Simulation summary

corundum-type Ta$_{2}$Mg$_{4}$O$_{9}$ in P-3c1 by r2SCAN → self-trapped electron level depth 1.90 eV, energy gain on self-trapping of an excess electron 0.66 eV
ZnMnF6 in R-3 by r2SCAN → rigidity modulus 34 GPa, modulus of elasticity 78 GPa
MnSc$_{32}$Sb$_{31}$ in Im-3m by r2SCAN → E$_{f}$ -0.68 eV atom⁻¹
NiYGe in Pnma by r2SCAN → elongation of the equilibrium morphology 1.19, flatness of the equilibrium crystal shape 1.12, percentage area of the main crystallographic form in the equilibrium habit 41 %, Wulff-averaged surface energy 1.33 J/m², energy of formation for a particle 5 nanometres in size -0.639 eV atom⁻¹, equilibrium crystal shape (ECS) sphericity Ψ 0.92